Computed values

the product complex of the gas-phase ligand exchange TaBr5 + AlCl3 → TaBr4Cl + AlBrCl2, singlet; ωB97M-V//ωB97X-D3(BJ) (remark: not checked against measurements); enthalpy relative to the separated reactants at 298 K: -99.8 kJ mol⁻¹
product-side complex on the gas-phase ligand-exchange pathway from Si(OCH3)4 + AlH3 to SiH(OCH3)3 + AlH2(CH3O), spin singlet; r2SCAN-D4//ωB97X-D3(BJ) (remark: not checked against measurements); enthalpy relative to the separated reactants at 298 K: -128.3 kJ mol⁻¹
the reactant complex of the gas-phase oxygen transfer RhCl3 + N2O → RhOCl3 + N2, singlet; r2SCAN-D4//ωB97X-D3(BJ) (remark: not checked against measurements; a ground state's spin is unsure); enthalpy relative to the separated reactants at 298 K: -37.1 kJ mol⁻¹
an intermediate of the gas-phase ligand exchange Mo(CH2CHCH2)Cp(CO)2 + AlH3 → MoH(CH2CHCH2)(CO)2 + AlH2Cp, singlet, with both the old and the new bonds; ωB97M-V//ωB97X-D3(BJ) (remark: not checked against measurements); enthalpy relative to the separated reactants at 298 K: -25.3 kJ mol⁻¹
product complex of the gas-phase ligand exchange Cu(iPr-amd) + SiH2Cl2 → CuCl + SiH2ClN(C(CH3)(NCH(CH3)2))(CH(CH3)2), singlet; iPr-amd: N,N'-diisopropylacetamidinate; PBE0-D3(BJ)//ωB97X-D3(BJ) (remark: not checked against measurements); enthalpy relative to the separated reactants at 298 K: -211.3 kJ mol⁻¹
product-side complex on the gas-phase ligand-exchange pathway from RuF5 + Si2H6 to RuHF4 + SiH3SiH2F, spin quartet; r2SCAN-D4//ωB97X-D3(BJ) (remark: not checked against measurements); enthalpy relative to the separated reactants at 298 K: -192.7 kJ mol⁻¹
TaBr5···CH3 pre-reaction complex for gas-phase abstraction leading to TaBr4 + CH3Br, doublet state; r2SCAN-D4//ωB97X-D3(BJ) (remark: not checked against measurements; strong spin-orbit coupling is left out); enthalpy relative to the separated reactants at 298 K: -19.9 kJ mol⁻¹
product adduct of the vapor-phase abstraction step RuF5 + SiH3 → RuF4 + SiH3F, quintet; ωB97M-V//ωB97X-D3(BJ) (remark: not checked against measurements); enthalpy relative to the separated reactants at 298 K: -442.0 kJ mol⁻¹
the product complex of the gas-phase reaction SiCl3(CH2CH2CH3) + Si(O)(OSiH3)3 → SiCl3(CH2CHCH3) + Si(OH)(OSiH3)3, doublet; second reactant: a molecular model of a non-bridging oxygen, which is an Si-O radical; surface modeled: silica; r2SCAN-D4//ωB97X-D3(BJ) (remark: not checked against measurements); enthalpy relative to the separated reactants at 298 K: -136.4 kJ mol⁻¹
reactant-complex minimum on the gas-phase potential energy surface for the addition MoO2Cl2 + N2H4 → MoO(NH2NH)(OH)Cl2, spin singlet; ωB97M-V//ωB97X-D3(BJ) (remark: not checked against measurements); enthalpy relative to the separated reactants at 298 K: -81.9 kJ mol⁻¹
product-side complex on the gas-phase ligand-exchange pathway from RuCl4 + AlH3 to RuHCl3 + AlH2Cl, spin singlet; PW6B95-D3(BJ)//ωB97X-D3(BJ) (remark: not checked against measurements; a ground state's spin is unsure); enthalpy relative to the separated reactants at 298 K: -304.0 kJ mol⁻¹
product complex of the gas-phase reaction Hf(CH3)2Cp2 + Si(O)(OSiH3)3 → Hf(CH2)(CH3)Cp2 + Si(OH)(OSiH3)3, doublet; second reactant: a molecular model of a non-bridging oxygen, which is an Si-O radical; surface modeled: silica; r2SCAN-D4//ωB97X-D3(BJ) (remark: not checked against measurements); enthalpy relative to the separated reactants at 298 K: -138.8 kJ mol⁻¹
product-side complex on the gas-phase ligand-exchange pathway from GaF3 + AlH(CH3)2 to GaHF2 + Al(CH3)2F, spin singlet; r2SCAN-D4//ωB97X-D3(BJ) (remark: not checked against measurements); enthalpy relative to the separated reactants at 298 K: -328.4 kJ mol⁻¹
TiBr4···(CH3)2NNH2 reactant complex on the gas-phase protonolysis pathway to Ti(CH3N(CH3)NH)Br3 + HBr, spin singlet; PW6B95-D3(BJ)//ωB97X-D3(BJ) (remark: not checked against measurements); enthalpy relative to the separated reactants at 298 K: -66.3 kJ mol⁻¹
the reactant complex of the gas-phase reaction MoOF4 + Si(OH)2(OSiH3)2 → MoO(OSi(OH)(OSiH3)2)F3 + HF, singlet; second reactant: a molecular model of a geminal silanol; surface modeled: silica; PBE0-D3(BJ)//ωB97X-D3(BJ) (remark: not checked against measurements); enthalpy relative to the separated reactants at 298 K: -68.9 kJ mol⁻¹
product complex of the gas-phase ligand exchange Pt(MeCp)(CH3)3 + AlH3 → PtH(MeCp)(CH3)2 + AlH2(CH3), spin singlet; ωB97M-V//ωB97X-D3(BJ) (remark: not checked against measurements); enthalpy relative to the separated reactants at 298 K: -112.8 kJ mol⁻¹
product complex of the gas-phase protolysis Ir(acac)(CO)2 + HI → IrI(CO)2 + Hacac, singlet; Hacac: acetylacetone (enol), acac: acetylacetonate; ωB97M-V//ωB97X-D3(BJ) (remark: not checked against measurements); enthalpy relative to the separated reactants at 298 K: -65.8 kJ mol⁻¹
the reactant complex of the gas-phase oxidative addition Rh(C2H4)(acac) + NH3 → RhH(C2H4)(acac)(NH2), singlet; acac: acetylacetonate; PBE0-D3(BJ)//ωB97X-D3(BJ) (remark: not checked against measurements); enthalpy relative to the separated reactants at 298 K: -145.6 kJ mol⁻¹
entrance-channel complex of the gas-phase NbBr5 + CH3OH → Nb(CH3O)Br4 + HBr protolysis, spin singlet; ωB97M-V//ωB97X-D3(BJ) (remark: not checked against measurements); enthalpy relative to the separated reactants at 298 K: -77.8 kJ mol⁻¹
product complex of the gas-phase oxygen transfer RhCp + N2O → RhOCp + N2, 2S+1 = 3; r2SCAN-D4//ωB97X-D3(BJ) (remark: not checked against measurements); enthalpy relative to the separated reactants at 298 K: -275.6 kJ mol⁻¹
reactant complex of the gas-phase reaction HfCpCl3 + Si(OCH3)(OSiH3)3 → Hf(CH3O)Cl3 + Si(OSiH3)3(cyclo[CHCHCHCHCH]), singlet; second reactant: a molecular model of a methoxy group; surface modeled: silica; r2SCAN-D4//ωB97X-D3(BJ) (remark: not checked against measurements); enthalpy relative to the separated reactants at 298 K: -21.5 kJ mol⁻¹
reactant complex of the gas-phase reaction Ru(tmm)(CO)2 + Si(OH)3(Si(OH)3) → Ru(Si(OH)3)2(tmm)(CO)2, singlet; second reactant: a molecular model of an oxygen vacancy, which is an Si-Si bond; surface modeled: silica; tmm: trimethylenemethane; r2SCAN-D4//ωB97X-D3(BJ) (remark: not checked against measurements); enthalpy relative to the separated reactants at 298 K: -93.4 kJ mol⁻¹
the reactant complex of the gas-phase protolysis TiBr4 + N2H4 → Ti(NH2NH)Br3 + HBr, singlet; r2SCAN-D4//ωB97X-D3(BJ) (remark: not checked against measurements); enthalpy relative to the separated reactants at 298 K: -75.0 kJ mol⁻¹
entrance-channel complex of the gas-phase MoOF4 + SiH(NH2)3 → MoH(O)F3 + SiF(NH2)3 reaction, singlet; second reactant: a molecular model of a hydride on nitride; surface modeled: silicon nitride; PW6B95-D3(BJ)//ωB97X-D3(BJ) (remark: not checked against measurements); enthalpy relative to the separated reactants at 298 K: -90.5 kJ mol⁻¹
product-side complex on the gas-phase ligand-exchange pathway from In(CH3)3 + Al(C2H5)3 to In(C2H5)(CH3)2 + Al(C2H5)2(CH3), spin singlet; ωB97M-V//ωB97X-D3(BJ) (remark: not checked against measurements); enthalpy relative to the separated reactants at 298 K: -66.5 kJ mol⁻¹
reactant complex of the gas-phase abstraction Ni(tmeda)Cl2 + CH3 → Ni(tmeda)Cl + CH3Cl, doublet; tmeda: tetramethylethylenediamine; r2SCAN-D4//ωB97X-D3(BJ) (remark: not checked against measurements; spin-contaminated); enthalpy relative to the separated reactants at 298 K: -80.1 kJ mol⁻¹
reactant complex of the gas-phase reaction Si(CH3)2(N(CH3)2)2 + cyclo[OSiH2OSiH2OSiH2] → Si(CH3)2(N(CH3)2)(OSiH2OSiH2OSiH2N(CH3)2), singlet; second reactant: a molecular model of a siloxane ring of three Si; surface modeled: silica; ωB97M-V//ωB97X-D3(BJ) (remark: not checked against measurements); enthalpy relative to the separated reactants at 298 K: -23.4 kJ mol⁻¹
reactant complex of the gas-phase reaction Ti(N(CH3)2)4 + SiH(NH2)3 → TiH(N(CH3)2)3 + Si(NH2)3(N(CH3)2), singlet; second reactant: a molecular model of a hydride on nitride; surface modeled: silicon nitride; r2SCAN-D4//ωB97X-D3(BJ) (remark: not checked against measurements); enthalpy relative to the separated reactants at 298 K: -3.0 kJ mol⁻¹
the product complex of the gas-phase ligand exchange WF6 + AlH(CH3)2 → WHF5 + Al(CH3)2F, singlet; ωB97M-V//ωB97X-D3(BJ) (remark: not checked against measurements); enthalpy relative to the separated reactants at 298 K: -153.3 kJ mol⁻¹
intermediate in the gas-phase ligand metathesis WCl5 + AlH3 → WHCl4 + AlH2Cl, doublet, with both the old and the new bonds, off the path; PW6B95-D3(BJ)//ωB97X-D3(BJ) (ωB97X-V for some structures) (remark: not checked against measurements; strong spin-orbit coupling is left out); enthalpy relative to the separated reactants at 298 K: -149.5 kJ mol⁻¹
reactant complex of the gas-phase reaction Ru(dmbd)(CO)2 + C6H5OH → RuH(OC6H5)(dmbd)(CO)2, singlet; second reactant: a molecular model of a phenolic hydroxyl; surface modeled: an oxidised carbon mask, or a resist; dmbd: 2,3-dimethylbutadiene; ωB97M-V//ωB97X-D3(BJ) (remark: not checked against measurements); enthalpy relative to the separated reactants at 298 K: -74.8 kJ mol⁻¹
product-side complex on the gas-phase ligand-exchange pathway from NiCl2 + AlH3 to NiHCl + AlH2Cl, 2S+1 = 3; r2SCAN-D4//ωB97X-D3(BJ) (remark: not checked against measurements); enthalpy relative to the separated reactants at 298 K: -191.3 kJ mol⁻¹